Computed values

formula  system  theory  remark  mixing energy relative to isostructural ZrTe<sub>2</sub> and ZrSe<sub>2</sub> sheets [meV/atom]
ZrTeSe  freestanding sheet  PET-MAD-S 1.6 (machine-learned potential)  doubtful: the cell and its end members may not have kept one structure  5.996